Computed values

## Mg3HgSb8 (C222)
r2SCAN+rVV10 results
bulk elastic modulus: 34 GPa

## Ba3TiRuO6 (R-3c, #167)
GGA-PBEsol results
bulk elastic modulus: 123 GPa